Computed values

a-WO3 with 4.1 OH/nm² (W native oxide model), reaction Hf(OiPr)4 → Hf(OiPr)3* + OiPr* (Hf(OiPr)4 = tetraisopropoxohafnium), 1.46 nm² surface unit cell
functional: r2SCAN+rVV10
remark: one patch of a glass that a learned potential made
bond distance of the new Hf-O bond in the final state: 2.00 Å
bond distance of the new O-W bond in the final state: 1.87 Å

amorphous TiO2 with 4.1 OH per 100 Å² of surface, reaction O-H* + Hf(MeCp)2Me2 → O-Hf(MeCp)2Me* + CH4 (Hf(MeCp)2Me2 = dimethylbis(methylcyclopentadienyl)hafnium), 1.46 nm² surface unit cell
functional: r2SCAN+rVV10
remark: one patch of a glass that a learned potential made
bond distance of the new Hf-O bond in the final state: 2.01 Å